Calculated properties

## NaLiSeO₄ (#82)
TASK results
average electron effective mass: 1.06 mₑ

## AsBi₅ (#8)
HSE06+D3(BJ) results
density of states within about 0.4 eV of the Fermi energy: 0.222 states/eV per atom

## MgGa2 (P6/mmm)
PBEsol+SOC results
density of states within about 0.2 eV of the Fermi energy: 0.305 states/eV per atom
average Fermi velocity: 13.04 10⁵ m/s

## CaHfIr₂Al (#119)
HSE12s results
theoretical E_gap: 0.00 eV

## Hf3Se2 (I4/mmm)
rVV10 results
average volume per atom: 22.0 A^3/atom

## ScInN₂ (#10)
DD-r2SCANH results
theoretical lowest direct bandgap: 2.756 eV

## PbHgS₂ (#11), at the lattice parameters of PbSnS₂
DFT-LDA results
theoretical E_gap: 0.35 eV

## ScMoN₃ (#26)
PET-OMat-S+D3(BJ) (machine-learned potential) results
Voigt–Reuss–Hill shear modulus: 55.26 GPa
VRH Young's modulus: 149.2 GPa
Poisson's ratio (Hill): 0.351
longitudinal wave velocity of the polycrystalline aggregate: 6.815 km/s
S-wave velocity of the polycrystalline material: 3.269 km/s
Debye temperature (elastic): 481.4 K

## BaGa2PbO6 (R-3)
DFT (PBEsol) results
static εr: 12.8

## Ca₄AgAs (#10)
HSE06+D3(BJ) results
theoretical E_gap: 0.00 eV

## rubidium hydrosulfide (RbHS) (#87), at the lattice parameters of CsHS
HSE06 hybrid DFT results
theoretical lowest direct bandgap: 4.027 eV

## In2GaNSb2 (P3m1)
DFT-LDA results
remark: doubtful: it includes the strain energy of another functional's geometry
enthalpy of formation: 0.15 eV/atom

## Al3NPAs (Imm2)
r2SCAN meta-GGA results
average electron effective mass: 0.22 mₑ

## W₂MoSi (#40)
optB88-vdW results
remark: doubtful
density of states within about 0.2 eV of the Fermi energy: 0.469 states/eV per atom

## Ba₂AuN (#166)
PET-OMat-S (machine-learned potential) results
Voigt–Reuss–Hill shear modulus: 15.44 GPa
VRH Young's modulus: 40.19 GPa
second-order elastic constant C11: 50.11 GPa
second-order elastic constant C12: 24.33 GPa
second-order elastic constant C13: 22.36 GPa
second-order elastic constant C33: 66.64 GPa

## WRu2Ni (P4/mmm), +1% uniaxial strain along [001]
r2SCAN+rVV10 results
density of states within about 0.2 eV of the Fermi energy: 0.522 states/eV per atom
average Fermi velocity: 5.030 10⁵ m/s
E_strain: 1.011 meV atom⁻¹
uniaxial stress (+ tensile, − compressive): 2.425 GPa

## YScF₆ (#225)
r2SCAN+D3(BJ)-ATM results
theoretical lowest direct bandgap: 7.606 eV

## lanthanum diselenide (LaSe₂) (#71), (010)-plane biaxial strain: +2.25%
vdW-DF3-opt2 results
E_strain: 7.185 meV atom⁻¹
average in-plane stress (σxx + σyy)/2 (tensile > 0): 1.760 GPa

## Co₂HfGa (#123)
HSE12 results
theoretical E_gap: 0.00 eV

## B1 silver chloride, uniaxial [111] strain of +1.6%, laterally clamped
DFT-LDA results
theoretical lowest direct bandgap: 2.698 eV
experiment: unstrained AgCl (Fm-3m): smallest direct gap 5.15 eV

## LuAl (#221)
SevenNet-l3i5 (machine-learned potential) results
bulk modulus B0: 68 GPa

## Na2CrSnI6 (R3)
PBEsol+SOC results
total magnetic moment per atom: 0.40 μ_B/atom

## Ca2MgNSb (P4/mmm)
MS1 results
average volume per atom: 21.1 A^3/atom

## strontium thioaluminate (SrAl₂S₄) (#97), (110)-plane biaxial strain: -1.6%
PBEsol+D3(BJ) results
remark: without LO-TO splitting
highest-frequency Γ mode without LO–TO splitting: 536 cm-1